| compound | system | functional | remark | result |
|---|---|---|---|---|
| hydroxyl-covered (0001) face of alpha-Al2O3 bearing 15.3 bridged OH groups per square nanometre | surface O atom (bonded to 2 Al, and to Si of the adsorbate; accepting an H bond from O; 0.1 Å above the adsorbate-free surface's top heavy atom) beside the adsorbed product of the step O-H* + SiH2(NHtBu)2 → O-SiH2(NHtBu)* + tBuNH2, coverage 0.73 per nm² | HSE06 ΔSCF on r²SCAN+rVV10 geometries | its lab check passed, but had no case like this; the product may have lower forms | core-level O 1s binding energy (from the vacuum level of the adsorbate-free surface, calibrated to one measured line) 535.08 eV; core-level O 1s binding-energy shift (relative to the substrate's own line) 0.92 eV |
| Si(100)-(2×1):F with one F on each dimer atom | etch step F2(g) → F (on a further Si) + F (on a further Si and a further Si), with the surface's Si-Si parted (the first reaction of F2 near the Si-Si back bond of (*Si)SiF3; once the site has reacted with 2 F2), 1.18 nm² cell | r²SCAN+rVV10 | the saddle may be that of another motion | F-F distance at the transition state (a bond that the reaction breaks) 1.41 Å; lower bound on the transition state's imaginary frequency 59 cm-1 |
| a-In–Ga–Zn–O with cation ratio In:Ga:Zn = 1:1:4 | Zn atom (bonded to 4 O at 1.88 to 2.01 Å), defect-free, quenched sample 2 | LAK on r²SCAN geometries | such values missed their lab check; a learned potential made the glass | quadrupole coupling C_Q of ⁶⁷Zn 15.8 MHz |
| MoO2Br adsorbed on the Mo(110) surface | - | rev-vdW-DF2 | this method missed its lab check on binding energies; some starts fell apart, so it may be short-lived | harmonic free energy of adsorption at 10 Pa (200 °C) -4.14 eV; harmonic free energy of adsorption at 10 Pa (300 °C) -3.84 eV; harmonic free energy of adsorption at 10 Pa (400 °C) -3.54 eV |
| bare W(110) | reaction [C5H7O2]* + MoF6 → F* + [C5H7O2]MoF5* at a full inhibitor layer of acetylacetone (enol) (bound by Hacac → C5H7O2* + ½ H2; 2.7 per nm²), 1.48 nm² cell | optB88-vdW//r²SCAN+rVV10 | not checked against measurements | reaction energy (from the separated reactants to the adsorbed products) -0.62 eV |
| amorphous form of InGaZnO4 | O atom (bonded to 1 In, 1 Ga and 2 Zn; 3.96 Å from the defect) at an O vacancy holding one H (charge -1; as H on metal; the missing O was bonded to 3 In and 1 Ga; nearest metals In at 2.1 Å, In at 2.3 Å, Ga at 2.4 Å, In at 2.6 Å and Ga at 3.7 Å) | DFT (r2SCAN) | such values missed their lab check; a learned potential made the glass; metals trap two of the electrons, and in HSE06 such forms are almost never as stable as charge +1; the sign means little, as η is near 1 | quadrupole coupling C_Q of ¹⁷O -2.35 MHz; field-gradient asymmetry η 0.97 |
| gaseous SiHClBr2⁺ | doublet, cation of: dibromochlorosilane | ωB97X-D3(BJ) | - | Cl-Si-H angle 117 degrees |
| SiCl3N(CH3)2* on Si-terminated NbSi2(10-12) | - | rev-vdW-DF2 | this method missed its lab check on binding energies | harmonic free energy of adsorption at 10 Pa (200 °C) 0.66 eV; harmonic free energy of adsorption at 10 Pa (300 °C) 0.93 eV; harmonic free energy of adsorption at 10 Pa (400 °C) 1.20 eV |
| c-BN | substitutional C on the N site, in its lowest form at each charge | hybrid DFT (HSE06) | not checked against measurements | isotropic principal value of the elastic dipole (positive if it expands the crystal) (charge +1, Fermi level at the valence band top) 8.3 eV |
| substitutional P at the Ni site 1.6 Å below the Ni/Si-terminated NiSi(010) surface | axes b < a < c, P relaxes off the site | r²SCAN+rVV10 on rescaled rev-vdW-DF2 geometries | the same calculation in rev-vdW-DF2 missed its lab check on pure metals; a host atom moved far off its site; metastable, as the impurity lies over 1 eV lower away from the site | substitution energy (P taken from gaseous PH3 minus 3/2 H2, Ni returned to ferromagnetic solid Ni) 1.78 eV; segregation energy (from the like site 5.0 Å deep, negative if this site is favored) -1.24 eV |
| Ti(CH3)Cl3(a) → Ti(CH3)Cl2(a) + Cl(a) on the Si-terminated (111) face of TiSi2, Strukturbericht C54 | - | rev-vdW-DF2 | this method puts whole depositions too far uphill; a pose that displaces a surface atom is lower | reaction energy (each species adsorbed separately) 0.23 eV |
| V atom in place of W in an isolated WS2 monolayer (2H polytype) with both in-plane lattice constants expanded by 4% | - | rev-vdW-DF2 | depends on the cell's size; such values missed their lab check | transition level above valence band (+1/0) -0.27 eV; transition level below conduction band (+1/0) 1.28 eV; transition level relative to the vacuum level (+1/0) -6.01 eV |
| amorphous fluorinated silicon oxide (SiOF) with 7 at.% fluorine (simulation cell Si36F8O68) | one HF molecule, at one cell's lowest site, centred 2.51 Å from the nearest atom of the undisturbed glass, closest contact H to F 1.76 Å | r²SCAN on r²SCAN+rVV10 geometries | not checked against measurements; the glass is a bond-switching model | solution energy (from the free gas, negative if bound) -0.33 eV |
| Mo_i in amorphous Ni55W45 | relaxed from the largest voids, mean over sites | DFT (r2SCAN) | not checked against measurements; a learned potential made the glass | solution energy (against bulk Mo) 0.70 eV |
| (1,5-cyclooctadiene)(ethylcyclopentadienyl)iridium adsorbed on Ir(111), with a quarter layer of O in fcc hollows (2×2) | coverage 0.98 per nm², intact | vdW-DF2 | - | shortest bond from adsorbate C to surface Ir 2.39 Å |
| HfO2 in the tetragonal P42/nmc structure with Er replacing 12.5% of the cations, charge-balanced by vacancies on 3.12% of the O sites | stress-free, one quasi-random Hf28Er4O62 cell | r²SCAN+rVV10 | the tetragonal cell is distorted, and is tetragonal only on average | mean Born effective charge of Er 3.94 e; mean Born effective charge of Hf 5.20 e; mean Born effective charge of O -2.60 e |